Relaxed structures from a DFT study of In on Sn's site next to N on O's site in SnO2 (P42/mnm)

They can include metastable forms and reference structures, such as a clean host or a free molecule. Learned potentials proposed many of the starting structures, and made any amorphous part.

A periodic cell (InNO79Sn39, charge +3, net moment 1 μB), relaxed in HSE06:
120
Lattice="9.5091 -4.7546 -6.3757 -4.7546 -9.5091 6.3757 -9.5091 4.7546 -6.3757" pbc="T T T"
O 1.436 -3.229 -9.614
O -1.374 -1.484 -9.634
O -3.328 1.488 -9.555
O -3.856 -5.729 -7.967
O -0.89 -3.859 -7.976
O 3.855 -3.817 -7.977
Sn -2.316 -2.403 -7.965
Sn 2.365 -2.353 -7.973
O -3.744 -0.938 -8.006
O 0.883 -0.892 -7.974
O -5.639 0.853 -7.945
O -3.243 -8.308 -6.538
O -1.521 -6.242 -6.387
O 3.295 -6.215 -6.378
Sn 0.019 -4.771 -6.377
Sn 4.71 -4.769 -6.371
Sn -4.736 -4.747 -6.384
In 8.276 -4.556 -6.359
O 6.368 -3.402 -6.357
O -3.259 -3.317 -6.37
O 1.458 -3.286 -6.376
O -6.143 -1.514 -6.379
O -1.41 -1.478 -6.371
Sn -4.662 -0.11 -6.384
O -3.353 1.459 -6.36
O -8.076 1.54 -6.348
O -0.97 -8.572 -4.812
O 3.85 -8.568 -4.777
Sn 7.072 -7.278 -4.774
Sn 2.39 -7.143 -4.777
O -3.876 -5.766 -4.801
O 0.931 -5.686 -4.782
O 5.745 -5.673 -4.809
O -5.671 -3.868 -4.787
O -0.894 -3.869 -4.776
O 3.854 -3.819 -4.781
Sn -7.104 -2.388 -4.784
Sn -2.306 -2.398 -4.77
Sn 2.377 -2.365 -4.771
O -3.739 -0.952 -4.753
O -8.51 -0.885 -4.794
O -5.603 0.776 -4.78
Sn -6.94 2.193 -4.79
Sn -2.358 -7.103 -4.747
Sn -7.185 -6.982 -4.715
O 0.917 -0.904 -4.727
O -5.682 -8.438 -4.588
O -1.54 -10.919 -3.25
Sn -0.036 -9.468 -3.208
Sn 4.739 -9.52 -3.192
O -3.297 -8.139 -3.23
O 1.439 -8.041 -3.185
O -1.457 -6.218 -3.176
O 3.328 -6.22 -3.193
Sn -4.768 -4.766 -3.189
Sn 0.04 -4.773 -3.178
Sn 4.787 -4.778 -3.201
Sn -9.54 -4.712 -3.189
O -8.055 -3.293 -3.201
O -3.286 -3.345 -3.223
O -6.166 -1.481 -3.176
O -10.934 -1.442 -3.24
Sn -4.68 -0.065 -3.151
Sn -9.47 -0.01 -3.202
O -3.366 1.506 -3.185
O 6.224 -8.088 -3.145
O -6.27 -6.148 -3.125
O 1.444 -3.243 -3.138
O -1.382 -1.494 -3.109
Sn -4.902 -9.383 -3.031
Sn 2.313 -11.739 -1.65
Sn -11.84 -2.33 -1.686
O 0.824 -10.411 -1.587
O -0.965 -8.577 -1.62
O 3.832 -8.614 -1.595
Sn -7.216 -7.1 -1.56
Sn -2.399 -7.128 -1.597
Sn 2.395 -7.141 -1.595
O -8.646 -5.66 -1.597
O -3.871 -5.719 -1.611
O 0.983 -5.652 -1.582
O -0.918 -3.906 -1.601
O -10.429 -3.8 -1.593
O -5.669 -3.83 -1.6
Sn -2.411 -2.523 -1.603
Sn -7.124 -2.392 -1.6
Sn 2.482 -2.434 -1.572
O -8.575 -0.926 -1.598
O -5.75 -8.538 -1.473
O -3.749 -0.924 -1.539
O 1.188 -0.604 -1.452
N -13.233 -4.793 -0.237
O 3.272 -10.959 0.004
O -1.489 -10.935 -0.004
Sn -0.061 -9.439 -0.004
O -3.313 -8.055 -0.012
O 1.447 -8.044 -0.002
O -10.931 -6.239 0.043
O -6.29 -6.184 0.014
O -1.442 -6.228 -0.019
Sn -4.814 -4.793 -0.004
Sn 0.013 -4.772 0.002
Sn -9.5 -4.722 -0.002
O -3.35 -3.392 -0.009
O -8.049 -3.292 0.002
O -1.428 -1.753 0.012
Sn -4.748 -9.508 0.053
O 0.847 -10.402 1.575
O -5.718 -8.574 1.59
O -0.958 -8.565 1.599
Sn -7.186 -7.128 1.592
Sn -2.395 -7.105 1.56
O -8.639 -5.661 1.6
O -3.858 -5.682 1.591
O -0.929 -3.901 1.6
O -6.282 -6.129 3.139
O -1.458 -10.96 3.21
Sn -4.79 -9.433 3.175
O -3.304 -8.024 3.154
O -5.755 -8.431 4.607

A periodic cell (InNO79Sn39, charge -1, net moment 1 μB), relaxed in HSE06:
120
Lattice="9.5091 -4.7546 -6.3757 -4.7546 -9.5091 6.3757 -9.5091 4.7546 -6.3757" pbc="T T T"
O 0.932 -0.969 -11.072
O -1.473 -1.465 -9.557
Sn 0.002 0 -9.567
O 1.484 -3.327 -9.549
O -3.334 1.475 -9.55
O -3.835 -5.66 -7.971
O -0.913 -3.821 -7.974
O 3.832 -3.834 -7.963
Sn -2.381 -2.376 -7.972
Sn 2.383 -2.373 -7.97
O -3.844 -0.922 -7.968
O 0.923 -0.927 -7.96
O -5.69 0.922 -7.965
N -3.282 -8.041 -6.376
O -1.415 -6.168 -6.376
O 3.3 -6.21 -6.376
Sn 4.763 -4.758 -6.376
Sn -4.763 -4.749 -6.376
Sn 0.013 -4.739 -6.376
O -3.304 -3.296 -6.376
O 1.465 -3.295 -6.376
O 6.207 -3.299 -6.376
O -6.213 -1.456 -6.376
O -1.463 -1.457 -6.376
Sn -4.764 0.004 -6.376
Sn 0 -0.005 -6.376
O -8.053 1.455 -6.376
O -3.307 1.455 -6.376
O -0.899 -8.587 -4.778
O 3.824 -8.589 -4.782
Sn -7.123 -7.147 -4.775
Sn -2.354 -7.111 -4.769
Sn 2.378 -7.129 -4.782
Sn 7.115 -7.144 -4.781
O -3.836 -5.661 -4.781
O 0.932 -5.672 -4.78
O 5.658 -5.683 -4.772
O -5.685 -3.828 -4.783
O -0.913 -3.821 -4.778
O 3.832 -3.834 -4.79
Sn -7.135 -2.374 -4.782
Sn -2.381 -2.376 -4.78
Sn 2.383 -2.373 -4.783
O -8.588 -0.922 -4.786
O -3.844 -0.922 -4.784
O 0.923 -0.927 -4.792
O -5.69 0.922 -4.787
Sn -7.142 2.388 -4.775
O -5.722 -8.579 -4.696
O -1.425 -10.98 -3.177
Sn 0.012 -9.518 -3.186
Sn 4.744 -9.512 -3.19
O 1.457 -8.052 -3.187
O 6.197 -8.061 -3.185
O -3.284 -8.046 -3.166
O -6.229 -6.19 -3.176
O -1.443 -6.202 -3.181
O 3.296 -6.208 -3.186
Sn -9.497 -4.763 -3.19
Sn -4.765 -4.758 -3.187
Sn 0.01 -4.747 -3.19
Sn 4.745 -4.747 -3.186
O -8.052 -3.297 -3.189
O -3.312 -3.307 -3.191
O 1.484 -3.327 -3.203
O -6.213 -1.454 -3.191
O -1.473 -1.465 -3.196
O -10.953 -1.447 -3.196
Sn -9.499 0.008 -3.187
Sn -4.765 0.008 -3.191
Sn 0.002 0 -3.186
O -3.334 1.476 -3.203
O 0.932 -0.969 -1.681
Sn 2.386 -11.901 -1.602
O 0.939 -10.43 -1.59
O -5.679 -8.592 -1.584
O -0.908 -8.586 -1.592
O 3.824 -8.583 -1.593
Sn -7.133 -7.14 -1.594
Sn -2.375 -7.135 -1.591
Sn 2.374 -7.128 -1.594
O -8.579 -5.677 -1.589
O -3.839 -5.682 -1.596
O 0.921 -5.676 -1.591
O -10.408 -3.832 -1.599
O -5.685 -3.834 -1.595
O -0.926 -3.843 -1.601
Sn -11.863 -2.357 -1.608
Sn -7.131 -2.375 -1.594
Sn -2.394 -2.389 -1.595
Sn 2.368 -2.366 -1.601
O -8.577 -0.918 -1.597
O -3.852 -0.929 -1.604
O -1.446 -10.963 0
O 3.309 -10.974 -0.001
Sn 0.011 -9.513 0
O -3.294 -8.057 0
O 1.457 -8.051 0
O -10.97 -6.2 0
O -6.214 -6.215 0
O -1.454 -6.209 0
Sn -9.502 -4.757 0
Sn -4.765 -4.765 0
Sn -0.002 -4.744 0
O -8.049 -3.298 0
O -3.329 -3.327 0
O -1.526 -1.518 0
In -0.043 -0.044 -0.001
O 0.939 -10.43 1.589
O -5.68 -8.592 1.583
O -0.908 -8.586 1.591
Sn -7.133 -7.14 1.593
Sn -2.375 -7.135 1.59
O -8.579 -5.677 1.588
O -3.839 -5.682 1.595
O -0.926 -3.843 1.6
O -1.425 -10.98 3.176
O -3.284 -8.046 3.165
O -6.229 -6.19 3.175
O -5.722 -8.579 4.694

A periodic cell (InNO79Sn39, charge +3, net moment 1 μB), relaxed in DD-r2SCAN (24.3% exact exchange):
120
Lattice="9.4416 -4.7208 -6.343 -4.7208 -9.4416 6.343 -9.4416 4.7208 -6.343" pbc="T T T"
O 1.419 -3.2 -9.566
O -1.363 -1.468 -9.587
O -3.308 1.482 -9.507
O -3.717 -0.925 -7.965
O -3.83 -5.684 -7.926
O -0.888 -3.825 -7.936
O 3.823 -3.781 -7.938
Sn -2.302 -2.38 -7.924
Sn 2.345 -2.33 -7.932
O 0.878 -0.883 -7.931
O -5.606 0.856 -7.905
O -3.23 -8.237 -6.497
O -1.509 -6.189 -6.354
Sn -4.706 -4.707 -6.351
Sn -4.634 -0.101 -6.351
O 3.273 -6.162 -6.346
Sn 0.015 -4.734 -6.344
Sn 4.676 -4.725 -6.339
In 8.204 -4.519 -6.326
O 6.314 -3.367 -6.325
O -3.24 -3.289 -6.337
O 1.443 -3.261 -6.343
O -6.1 -1.497 -6.347
O -1.4 -1.46 -6.338
O -8.026 1.534 -6.315
O -3.332 1.452 -6.327
O -0.966 -8.506 -4.789
O 3.819 -8.5 -4.753
Sn 7.021 -7.222 -4.75
Sn 2.371 -7.086 -4.753
O -3.851 -5.72 -4.777
O 0.925 -5.641 -4.759
O 5.71 -5.625 -4.787
O -5.637 -3.833 -4.762
O -0.891 -3.834 -4.752
O 3.822 -3.784 -4.755
Sn -7.057 -2.365 -4.76
O -8.448 -0.874 -4.77
O -5.569 0.781 -4.754
Sn -6.899 2.188 -4.766
Sn -2.347 -7.051 -4.728
Sn -7.134 -6.925 -4.69
Sn -2.291 -2.375 -4.746
Sn 2.356 -2.343 -4.747
O -3.712 -0.939 -4.728
O 0.911 -0.895 -4.703
O -5.646 -8.371 -4.565
O -1.532 -10.833 -3.234
Sn -0.039 -9.395 -3.192
Sn 4.705 -9.445 -3.175
O -3.275 -8.079 -3.214
O 1.424 -7.98 -3.169
O -1.447 -6.169 -3.164
O 3.307 -6.169 -3.177
Sn -9.476 -4.673 -3.172
Sn -4.736 -4.725 -3.173
Sn 0.037 -4.736 -3.163
Sn 4.751 -4.737 -3.184
O -8.003 -3.264 -3.184
O -3.267 -3.315 -3.207
O -6.12 -1.464 -3.159
O -10.856 -1.427 -3.221
Sn -9.405 -0.005 -3.185
O -3.342 1.498 -3.167
O 6.175 -8.025 -3.128
O -6.225 -6.098 -3.107
O 1.427 -3.215 -3.122
O -1.371 -1.476 -3.091
Sn -4.649 -0.059 -3.135
Sn -4.864 -9.314 -3.019
Sn -11.76 -2.309 -1.675
Sn 2.297 -11.647 -1.642
O 0.817 -10.332 -1.58
O -0.963 -8.509 -1.612
O 3.799 -8.545 -1.587
Sn -2.383 -7.071 -1.59
Sn 2.376 -7.085 -1.587
Sn -7.165 -7.046 -1.553
O -3.842 -5.673 -1.604
O -8.585 -5.617 -1.59
O 0.976 -5.607 -1.574
O -0.919 -3.877 -1.595
O -10.363 -3.77 -1.582
O -5.632 -3.796 -1.592
Sn -2.394 -2.5 -1.595
Sn -7.076 -2.369 -1.592
Sn 2.456 -2.407 -1.565
O -8.513 -0.915 -1.59
O -5.711 -8.473 -1.469
O -3.717 -0.909 -1.529
O 1.174 -0.602 -1.439
N -13.131 -4.763 -0.217
O -1.479 -10.851 -0.003
O 3.248 -10.873 0.004
Sn -0.064 -9.366 -0.004
O -3.294 -7.993 -0.012
O 1.432 -7.982 -0.002
O -10.854 -6.188 0.043
O -1.43 -6.177 -0.02
O -6.243 -6.135 0.014
Sn -4.781 -4.754 -0.004
Sn -9.434 -4.686 -0.001
Sn 0.011 -4.731 0.001
O -3.33 -3.362 -0.009
O -7.995 -3.265 0.002
O -1.41 -1.74 0.012
Sn -4.716 -9.434 0.053
O 0.84 -10.323 1.567
O -5.68 -8.508 1.585
O -0.955 -8.498 1.591
Sn -7.136 -7.074 1.584
Sn -2.379 -7.049 1.552
O -8.578 -5.62 1.593
O -3.829 -5.637 1.584
O -0.93 -3.871 1.593
O -3.283 -7.966 3.14
O -6.236 -6.079 3.122
O -1.452 -10.874 3.194
Sn -4.754 -9.364 3.163
O -5.711 -8.363 4.587

A periodic cell (InNO79Sn39, charge -1, net moment 1 μB), relaxed in DD-r2SCAN (24.3% exact exchange):
120
Lattice="9.4416 -4.7208 -6.343 -4.7208 -9.4416 6.343 -9.4416 4.7208 -6.343" pbc="T T T"
O 0.926 -0.966 -11.013
O 1.473 -3.307 -9.499
O -1.46 -1.454 -9.506
Sn 0.002 -0.001 -9.517
O -3.313 1.464 -9.5
O -3.805 -5.622 -7.93
O -0.908 -3.793 -7.933
O 3.803 -3.806 -7.921
Sn -2.364 -2.36 -7.93
Sn 2.367 -2.356 -7.928
O -3.815 -0.918 -7.927
O 0.918 -0.922 -7.919
O -5.65 0.916 -7.923
N -3.261 -7.987 -6.343
O 3.278 -6.164 -6.343
O -1.404 -6.124 -6.343
Sn -4.728 -4.716 -6.343
Sn 0.014 -4.705 -6.343
Sn 4.729 -4.725 -6.343
O -3.282 -3.275 -6.343
O 1.454 -3.274 -6.343
O 6.16 -3.277 -6.343
O -6.166 -1.444 -6.343
O -1.45 -1.445 -6.343
Sn -4.729 0.003 -6.343
Sn 0.001 -0.005 -6.343
O -7.997 1.441 -6.343
O -3.285 1.442 -6.343
O -0.894 -8.523 -4.752
O 3.795 -8.526 -4.757
Sn 2.361 -7.079 -4.757
Sn 7.066 -7.093 -4.756
O -3.806 -5.622 -4.755
O 0.927 -5.635 -4.755
O -5.645 -3.8 -4.758
O -0.908 -3.793 -4.753
O 3.803 -3.806 -4.765
Sn -7.084 -2.357 -4.757
Sn -2.364 -2.36 -4.755
Sn 2.367 -2.356 -4.757
O -8.525 -0.918 -4.761
O -3.815 -0.918 -4.759
O 0.918 -0.922 -4.766
O -5.65 0.916 -4.762
Sn -7.089 2.369 -4.75
O -5.685 -8.517 -4.669
Sn -7.074 -7.095 -4.75
Sn -2.338 -7.062 -4.743
O 5.619 -5.646 -4.747
O -1.413 -10.901 -3.16
Sn 0.012 -9.45 -3.169
Sn 4.711 -9.445 -3.173
O 1.446 -7.997 -3.17
O 6.152 -8.006 -3.168
O -1.431 -6.156 -3.164
O 3.274 -6.163 -3.169
O -6.183 -6.145 -3.159
Sn -9.43 -4.729 -3.173
Sn -4.731 -4.724 -3.17
Sn 0.01 -4.714 -3.173
Sn 4.711 -4.714 -3.169
O -7.996 -3.276 -3.172
O -3.29 -3.285 -3.174
O 1.473 -3.307 -3.186
O -1.46 -1.454 -3.179
O -10.873 -1.435 -3.179
O -6.167 -1.442 -3.174
Sn -9.431 0.007 -3.17
Sn -4.731 0.007 -3.173
Sn 0.002 -0.001 -3.168
O -3.313 1.464 -3.186
O -3.263 -7.991 -3.148
O 0.926 -0.966 -1.673
Sn 2.367 -11.816 -1.593
O 0.933 -10.357 -1.581
O -5.641 -8.529 -1.575
O -0.904 -8.524 -1.584
O 3.796 -8.521 -1.584
Sn -7.082 -7.09 -1.585
Sn -2.358 -7.084 -1.582
Sn 2.357 -7.078 -1.585
O -8.516 -5.638 -1.58
O -3.809 -5.644 -1.587
O 0.917 -5.639 -1.581
O -10.336 -3.803 -1.59
O -5.646 -3.805 -1.586
O -0.922 -3.814 -1.592
Sn -7.08 -2.359 -1.585
Sn -2.376 -2.373 -1.587
Sn 2.352 -2.352 -1.592
Sn -11.779 -2.341 -1.599
O -8.515 -0.914 -1.588
O -3.822 -0.925 -1.595
O -1.434 -10.883 0
O 3.287 -10.894 0
Sn 0.01 -9.445 0
O -3.272 -8.002 0
O 1.445 -7.996 0
O -10.889 -6.155 0
O -6.169 -6.17 0
O -1.442 -6.163 0
Sn -9.434 -4.724 0
Sn -4.731 -4.732 0
Sn -0.002 -4.711 0
O -7.994 -3.277 0
O -3.306 -3.306 0
O -1.514 -1.507 0
In -0.044 -0.046 0
O 0.933 -10.357 1.582
O -5.641 -8.529 1.576
O -0.904 -8.524 1.584
Sn -7.082 -7.09 1.586
Sn -2.358 -7.084 1.583
O -8.516 -5.638 1.58
O -3.809 -5.644 1.587
O -0.922 -3.814 1.593
O -3.263 -7.991 3.149
O -1.413 -10.901 3.161
O -6.183 -6.145 3.159
O -5.685 -8.517 4.67

A periodic cell (InNO79Sn39, charge +3, net moment 1 μB), relaxed in r2SCAN:
120
Lattice="9.5192 -4.7596 -6.4013 -4.7596 -9.5192 6.4013 -9.5192 4.7596 -6.4013" pbc="T T T"
O 1.428 -3.225 -9.652
O -1.376 -1.482 -9.676
O -3.333 1.494 -9.595
O -3.864 -5.73 -7.999
O -0.896 -3.858 -8.009
O 3.855 -3.812 -8.011
Sn -2.321 -2.399 -7.997
Sn 2.364 -2.35 -8.005
O -3.748 -0.931 -8.038
O 0.884 -0.891 -8.003
O -5.651 0.859 -7.979
O -3.267 -8.296 -6.551
O -1.522 -6.239 -6.413
O 3.299 -6.214 -6.405
Sn 0.015 -4.772 -6.402
Sn 4.714 -4.764 -6.397
Sn -4.744 -4.744 -6.409
In 8.278 -4.558 -6.386
O 6.37 -3.397 -6.383
O -3.266 -3.313 -6.396
O 1.455 -3.287 -6.402
O -6.15 -1.51 -6.404
O -1.413 -1.472 -6.396
Sn -4.673 -0.1 -6.409
O -8.095 1.547 -6.374
O -3.36 1.466 -6.386
O -0.973 -8.578 -4.834
O 3.853 -8.57 -4.798
Sn 7.078 -7.28 -4.795
Sn -2.367 -7.109 -4.771
Sn 2.391 -7.144 -4.797
O -3.884 -5.765 -4.82
O 0.932 -5.687 -4.802
O 5.758 -5.669 -4.832
O -5.682 -3.865 -4.805
O -0.899 -3.867 -4.795
O 3.855 -3.815 -4.799
Sn -7.115 -2.384 -4.803
Sn -2.31 -2.393 -4.79
Sn 2.375 -2.362 -4.79
O -8.519 -0.881 -4.813
O -3.743 -0.944 -4.772
O -5.618 0.786 -4.798
Sn -6.96 2.209 -4.81
Sn -7.191 -6.983 -4.734
O 0.917 -0.901 -4.748
O -5.678 -8.433 -4.614
O -1.545 -10.92 -3.262
O -10.947 -1.441 -3.25
Sn -0.038 -9.472 -3.222
Sn 4.743 -9.523 -3.205
O -3.298 -8.145 -3.241
O 6.226 -8.089 -3.157
O 1.437 -8.043 -3.198
O -1.46 -6.221 -3.192
O 3.333 -6.222 -3.207
Sn -4.774 -4.764 -3.202
Sn 0.036 -4.775 -3.192
Sn 4.791 -4.777 -3.214
Sn -9.554 -4.712 -3.201
O -8.069 -3.291 -3.213
O -3.293 -3.34 -3.236
O 1.436 -3.24 -3.152
O -6.172 -1.477 -3.188
Sn -4.688 -0.057 -3.165
Sn -9.484 -0.007 -3.214
O -3.371 1.513 -3.197
Sn -4.902 -9.393 -3.051
O -6.278 -6.147 -3.136
O -1.383 -1.49 -3.119
Sn 2.316 -11.744 -1.658
Sn -11.858 -2.329 -1.689
O 0.821 -10.418 -1.594
O -0.969 -8.58 -1.626
O 3.831 -8.616 -1.602
Sn -7.223 -7.106 -1.568
Sn -2.403 -7.13 -1.604
Sn 2.396 -7.143 -1.601
O -8.656 -5.663 -1.605
O -3.875 -5.719 -1.618
O 0.984 -5.652 -1.588
O -0.928 -3.911 -1.609
O -10.45 -3.805 -1.595
O -5.676 -3.827 -1.607
Sn -2.414 -2.519 -1.609
Sn -7.134 -2.389 -1.606
Sn 2.477 -2.43 -1.579
O -8.584 -0.921 -1.605
O -5.756 -8.544 -1.486
O -3.746 -0.913 -1.544
O 1.183 -0.608 -1.449
N -13.236 -4.812 -0.209
O 3.274 -10.96 0.003
O -1.492 -10.941 -0.003
Sn -0.064 -9.444 -0.004
O -3.321 -8.057 -0.011
O 1.446 -8.048 -0.002
O -10.937 -6.245 0.041
O -6.296 -6.186 0.014
O -1.442 -6.231 -0.019
Sn -4.82 -4.793 -0.004
Sn 0.01 -4.772 0.002
Sn -9.51 -4.725 -0.002
O -3.357 -3.388 -0.01
O -8.059 -3.291 0.001
O -1.409 -1.76 0.012
Sn -4.756 -9.511 0.051
O 0.844 -10.41 1.582
O -5.727 -8.578 1.598
O -0.963 -8.569 1.606
Sn -7.195 -7.131 1.598
Sn -2.399 -7.108 1.567
O -8.647 -5.663 1.608
O -3.862 -5.682 1.598
O -0.939 -3.906 1.608
O -1.465 -10.964 3.223
Sn -4.795 -9.44 3.19
O -3.309 -8.032 3.169
O -6.29 -6.127 3.15
O -5.751 -8.426 4.631

A periodic cell (InNO79Sn39, charge -1, net moment 1 μB), relaxed in r2SCAN:
120
Lattice="9.5192 -4.7596 -6.4013 -4.7596 -9.5192 6.4013 -9.5192 4.7596 -6.4013" pbc="T T T"
O 0.932 -0.971 -11.117
O 1.486 -3.333 -9.587
O -1.473 -1.465 -9.594
Sn 0.002 -0.001 -9.604
O -3.339 1.477 -9.587
O -3.838 -5.668 -8.003
O -0.915 -3.824 -8.006
O 3.835 -3.838 -7.994
Sn -2.383 -2.379 -8.003
Sn 2.386 -2.376 -8.001
O -3.847 -0.924 -7.999
O 0.925 -0.929 -7.992
O -5.697 0.924 -7.996
N -3.288 -8.053 -6.401
O -1.416 -6.175 -6.401
O 3.305 -6.216 -6.401
Sn -4.767 -4.755 -6.401
Sn 4.768 -4.764 -6.401
Sn 0.014 -4.744 -6.401
O -3.308 -3.301 -6.401
O 1.466 -3.3 -6.401
O 6.213 -3.304 -6.401
O -6.218 -1.457 -6.401
O -1.463 -1.457 -6.401
Sn -4.768 0.003 -6.401
Sn 0.001 -0.005 -6.401
O -8.062 1.455 -6.401
O -3.311 1.455 -6.401
O -0.901 -8.595 -4.796
O 3.827 -8.597 -4.801
Sn -7.131 -7.154 -4.793
Sn 7.124 -7.151 -4.8
Sn -2.358 -7.121 -4.788
Sn 2.381 -7.137 -4.801
O -3.838 -5.668 -4.799
O 0.934 -5.68 -4.798
O 5.665 -5.691 -4.79
O -5.691 -3.832 -4.801
O -0.915 -3.824 -4.797
O 3.835 -3.838 -4.809
Sn -7.143 -2.377 -4.801
Sn -2.383 -2.379 -4.799
Sn 2.386 -2.376 -4.801
O -8.596 -0.924 -4.804
O -3.847 -0.924 -4.802
O 0.925 -0.929 -4.81
O -5.697 0.924 -4.806
Sn -7.149 2.39 -4.794
O -5.728 -8.589 -4.716
O -1.425 -10.992 -3.189
Sn 0.012 -9.528 -3.198
Sn 4.749 -9.523 -3.202
O -3.289 -8.057 -3.178
O 1.458 -8.062 -3.2
O 6.204 -8.071 -3.197
O -6.235 -6.196 -3.188
O -1.445 -6.208 -3.194
O 3.301 -6.215 -3.198
Sn -9.507 -4.769 -3.202
Sn -4.77 -4.763 -3.199
Sn 0.01 -4.753 -3.202
Sn 4.75 -4.752 -3.198
O -8.062 -3.302 -3.201
O -3.316 -3.312 -3.203
O 1.486 -3.333 -3.215
O -6.219 -1.455 -3.203
O -1.473 -1.466 -3.208
O -10.964 -1.449 -3.207
Sn -9.509 0.006 -3.199
Sn -4.77 0.007 -3.203
Sn 0.002 -0.001 -3.198
O -3.339 1.477 -3.215
O 0.932 -0.971 -1.684
Sn 2.388 -11.914 -1.607
O 0.941 -10.442 -1.595
O -5.686 -8.601 -1.59
O -0.91 -8.595 -1.598
O 3.828 -8.591 -1.599
Sn -7.14 -7.148 -1.6
Sn -2.378 -7.143 -1.597
Sn 2.376 -7.136 -1.6
O -8.587 -5.684 -1.594
O -3.842 -5.69 -1.601
O 0.923 -5.684 -1.596
O -10.42 -3.836 -1.605
O -5.692 -3.838 -1.6
O -0.928 -3.846 -1.607
Sn -11.877 -2.361 -1.612
Sn -7.138 -2.378 -1.6
Sn -2.395 -2.392 -1.601
Sn 2.37 -2.37 -1.607
O -8.585 -0.92 -1.602
O -3.854 -0.932 -1.61
O -1.447 -10.974 0
O 3.314 -10.986 0
Sn 0.01 -9.523 0
O -3.298 -8.068 0
O 1.457 -8.061 0
O -10.981 -6.206 0
O -6.22 -6.222 0
O -1.455 -6.215 0
Sn -9.512 -4.763 0
Sn -4.769 -4.771 0
Sn -0.002 -4.749 0
O -8.059 -3.303 0
O -3.332 -3.332 0
O -1.524 -1.517 0
In -0.043 -0.044 0
O 0.941 -10.442 1.596
O -5.686 -8.601 1.59
O -0.91 -8.595 1.599
Sn -7.14 -7.148 1.6
Sn -2.378 -7.143 1.598
O -8.587 -5.684 1.595
O -3.842 -5.69 1.602
O -0.928 -3.846 1.608
O -1.425 -10.992 3.19
O -3.289 -8.057 3.179
O -6.235 -6.196 3.189
O -5.728 -8.589 4.716
